Within LC-ωPBE, a Si₂Ge≡Ge• centre near the SiO2/relaxed Si0.75Ge0.25(001) interface (0.9 Å into the Si0.75Ge0.25 from interface 1, total charge 0, reaction: Ge• + HCl → Ge-Cl + H) (remark: one path at one site in one model; the released atom ends up bonded, not free; an end point may not be fully relaxed; the path dips below its start; not checked against measurements) is found to have an energy of the initial state relative to the neutral dangling bond alone and HCl in the gas of 1.10 eV. PtSSe/PtS2 heterobilayer (top/bottom) in AbC/CaB stacking, upper layer S-Pt-Se bottom to top (stacking notation starts at the bottom, capitals mark anions, common in-plane lattice imposed on the layers) was studied in HSE06-D3(BJ) on r2SCAN+rVV10 geometries (remark: not checked against measurements), where its electrostatic potential step (vacuum above minus below) equals 762.3 mV. The band of the antisymmetric Ru-C stretch of CH bonded to two C and Ru (mixed with the skeletal bend at CH bonded to two C and Ru; 2 modes per cell) at the reacting site after the step RuCp2 → Ru(C5H5)* + C5H5* on Ru(0001) covered by a quarter monolayer of hcp-hollow O in a (2×2) structure (cell area 1.0 nm²) was studied in r2SCAN+rVV10 (remark: such values missed their lab check in r2SCAN+rVV10; the product may have lower forms), where its harmonic wavenumber of the band's lowest mode equals 381 cm-1 and its harmonic wavenumber of the band's highest mode equals 387 cm-1. interfacial Si at coincident Ir(111)/TiN(001) (areal solute density 1/1.02 nm⁻², commensurate 16:11 surface cells, θ = 4.3°, ε(TiN) = 3.6%, 0.3%) was studied in PBEsol (remark: the same calculation in r2SCAN missed its lab check; an idealized interface, with no sites tried inside the TiN), where its Rice-Wang change in the work of separation per solute atom (negative if embrittling) (solute on the Ir fracture surface) equals -0.25 eV. Within PW6B95-D3(BJ)//ωB97X-D3(BJ), the reactant complex of the gas-phase abstraction Si(CH3)3(N(CH3)2) + O → Si(CH2)(CH3)2(N(CH3)2) + OH (triplet electronic state) (remark: not checked against measurements) is found to have an enthalpy at 298 K relative to the separated reactants of -40.6 kJ/mol. Within r2SCAN, interstitially incorporated Ir in amorphous Zn2SiO4 (mean of per-cell minimum-energy sites) (remark: not checked against measurements; a learned potential made the glass) is found to have a transition level above valence band (+3/+2) of 0.79 eV, a transition level above valence band (+2/+1) of 1.40 eV and a transition level above valence band (+1/-1) of 2.38 eV. N on O's site near the interface of monoclinic HfO2(001) on amorphous SiO2 (m-HfO2, d = 0.5 Å from interface 2, site with 2 Hf and 1 Si neighbours) was studied in HSE06 (remark: one site in one model; this method missed its lab check), where its vertical level above valence band of monoclinic HfO2 (charge 0 to -1) equals 3.52 eV, its relaxation energy after the vertical transition (charge 0 to -1) equals 1.38 eV, its vertical level above valence band of monoclinic HfO2 (charge -1 to 0) equals 0.82 eV, its relaxation energy after the vertical transition (charge -1 to 0) equals 1.32 eV and its mass-weighted displacement ΔQ between the charge states (0/-1) equals 3.9 amu^½ Å. Within DD-PBE0 on HSE06 geometries, a Ga-on-As antisite defect paired with a N-on-As substitution in cubic gallium monoarsenide (charge +1, spin 1/2, about C1 symmetry, nucleus: As with 4 Ga at 2.44 to 2.47 Å, 4.16 Å from the atom with the most spin) is found to have a quadrupole coupling eQVzz/h of ⁷⁵As of 11.9 MHz and a net spin on the atom (in its Voronoi cell) of 0.045 electrons. antipolar orthorhombic (Pbca) HfO2 with Al on 6.25% of the cation sites and V on 6.25% of the cation sites (stress-free, one quasi-random Hf28Al2V2O64 cell) was studied in HSE06 on r2SCAN+rVV10 geometries (remark: not checked against measurements), where its energy relative to the polar Pca21 phase equals 36.1 meV per formula unit. Within rev-vdW-DF2, AlI3 adsorbed on an aluminum-terminated Al3Ta(110) slab precovered with 15.1 fluorine atoms per nm² (surface cell area 1.4 nm²) (remark: this method missed its lab check on clean surfaces; the surface itself rearranges; the layer rearranges into a lower form than its reference; it may split as it lands; the layer has a lower arrangement that the search missed; the search may have missed a lower arrangement of the layer; may include a further rebuilding of the surface) is found to have an adsorption energy (negative if bound) of -0.53 eV. Within r2SCAN+rVV10 with HSE06 band edges + a hydrogenic model with r2SCAN's band mass, an Er-on-Cd substitution in wurtzite cadmium monosulfide (P6_3mc) (at the chemical-potential limit giving the lowest formation energy, Δμ(Er) = -3.6 eV, Δμ(Cd) = 0 eV (elemental references)) (remark: the guest's 4f shell is frozen; not checked against measurements) is found to have a formation energy with Fermi level at valence band top (charge 0) of 1.34 eV. rock salt AlN with Zn on 25% of the cation sites and Ge on 25% of the cation sites (stress-free, one quasi-random Al24Zn12Ge12N48 cell) was studied in r2SCAN+rVV10, where its effective coordination number of Al equals 5.9, its mean bond length of Al equals 2.042 Å, its effective coordination number of Ge equals 5.8, its mean bond length of Ge equals 2.013 Å, its effective coordination number of Zn equals 5.9 and its mean bond length of Zn equals 2.153 Å. Within r2SCAN+rVV10, Si-doped polar orthorhombic Hf0.25Zr0.75O2 (Pca2₁) with Si on 6.25% of cation sites (0 GPa, Zr23Hf7Si2O64 quasirandom supercell, single configuration) (remark: a more distorted form of the stress-free polar phase is lower) is found to have a density of 6.850 g/cm³ and an effective polar phonon frequency of 284 cm-1. AlSb (F-43m) with 6.25% of the Al atoms replaced by Si (1.1×10²¹ cm⁻³) (regular array of uncharged dopant atoms, r2SCAN+rVV10-optimized cell of the undoped host, spin-orbit effects omitted) was studied in r2SCAN (remark: not checked against measurements; its carriers are neither clearly free nor bound), where its shift of the valence band edge on doping (aligned at the host's cores) equals -0.046 eV, its spectral weight kept by the valence band edge equals 99 % and its share of the valence band edge on Si equals 0.7 %. Within RPBE on rescaled rev-vdW-DF2 geometries, outward transport of oxygen atoms at the PtSi (011) facet terminated by silicon (cell axes b < a < c, 1.3 O per nm², starting at the favoured site 2.37–4.73 Å deep and ending at the favoured site ≤ 2.37 Å deep) (remark: not checked against measurements) is found to have an overall barrier (without zero-point energy) of 0.77 eV. Within r2SCAN ΔSCF on r2SCAN+rVV10 geometries, a C atom (bonded to O and Co; one of 2 alike) of intact adsorbed CoCp(CO)2 on bare (100) face of MgO (adsorption density 0.71 nm⁻²) (remark: its lab check passed, but had no case like this; less sure, as electrons probably drifted into a level that the hole pulls down) is found to have a core-level C 1s binding energy (from the vacuum level of the adsorbate-free surface, calibrated to one measured line) of 292.50 eV. Within r2SCAN on HSE06 geometries, Ag on Al's site in α-Al2O3 (R-3c) (charge 0, spin 1, about C3 symmetry, nucleus: Al with 6 O at 1.86 to 1.99 Å, 2.72 Å from the atom with the most spin) (remark: the isotropic part lacks core polarization) is found to have an isotropic ²⁷Al hyperfine coupling a of -4.92 MHz and an axial ²⁷Al hyperfine coupling b (A∥ = a + 2b) of 0.46 MHz. Within r2SCAN ΔSCF on r2SCAN+rVV10 geometries, an N atom (in a molecule with no bond to the surface; bonded to 2 C and Si; accepting an H bond from O) of intact adsorbed SiH3(NMe2) on (101)-oriented α-cristobalite SiO2 with a single-silanol surface concentration of 4.9 × 10¹⁴ cm⁻² (adsorption density 0.61 nm⁻²) (remark: not checked against measurements) is found to have a core-level N 1s binding-energy shift (relative to N bonded to 2 C and Si in gaseous SiH3(NMe2)) of 0.43 eV, an initial-state part of the N 1s shift (relative to N bonded to 2 C and Si in gaseous SiH3(NMe2)) of 1.21 eV and a final-state (screening) part of the N 1s shift (relative to N bonded to 2 C and Si in gaseous SiH3(NMe2)) of -0.78 eV. Within LAK on r2SCAN geometries, InAs (F-43m) with Sb on 3.12% of the As sites (5.6×10²⁰ cm⁻³) (periodic array of neutral dopants, at the undoped r2SCAN+rVV10 lattice, no spin-orbit coupling) (remark: not checked against measurements) is found to have a band velocity relative to the undoped band's (corrected for the array's band folding, conduction band, at the level that one electron per dopant would reach) of 1, a spectral weight kept by the unfolded band (conduction band, at the level that one electron per dopant would reach) of 97 %, a share of the band on Sb (conduction band, at the level that one electron per dopant would reach) of 1.3 % and a share of the band on the replaced atom before doping (conduction band, at the level that one electron per dopant would reach) of 1.2 %. Within r2SCAN-D4 on a saddle from the learned potential OrbMol-v2, the gas-phase oxidative addition NiCl2 + SiHCl3 → NiH(SiCl3)Cl2 (remark: not checked against measurements; DFT didn't confirm this saddle; a far lower saddle may exist) is found to have a transition-state electronic energy relative to the separated reactants (quintet path, step 1 of 2) of 406.7 kJ/mol and a transition-state electronic energy relative to the separated reactants (quintet path, step 2 of 2) of 354.3 kJ/mol. An O-on-S substitution in zinc blende ZnS (using elemental reference phases for the atomic chemical potentials) was studied in rev-vdW-DF2 with HSE06 band edges (remark: not checked against measurements), where its formation energy with Fermi level in mid gap equals -0.85 eV and its most stable charge with Fermi level in mid gap equals 0.00 e. A W-on-Hf substitution paired with H in an interstitial position in ordered Hf0.5Zr0.5O2 (Pc) (total magnetic moment 1 μB for q = 0 and 2 μB for q = -1, metastable configuration at q = -1) was studied in HSE06 (remark: the carrier changes its orbital on the way; the host also self-traps holes; such barriers missed their lab check, and real ones can be far lower), where its Marcus capture barrier (hole capture at charge -1) equals 1.28 eV. Within ωB97M-V//ωB97X-D3(BJ), the gas-phase ligand exchange HfI4 + SiCl4 → HfClI3 + SiCl3I is found to have a Eckart tunneling factor at the highest transition state (100 °C) of 1, a Eckart tunneling factor at the highest transition state (200 °C) of 1, a Eckart tunneling factor at the highest transition state (300 °C) of 1 and a Eckart tunneling factor at the highest transition state (400 °C) of 1. The etch step HF(g) → F (on 1 W) + H (on 1 O) (HF splitting its H-F bond, starting over W and O) on bare monoclinic WO3(001) (1.08 nm² cell) was studied in ωB97M-V//r2SCAN+rVV10 (remark: not checked against measurements), where its activation barrier (from the adsorbed state) equals 0.17 eV, its transition-state energy (relative to the separated reactants) equals -0.56 eV and its overall barrier (largest rise from any state to a later one) equals 0.17 eV.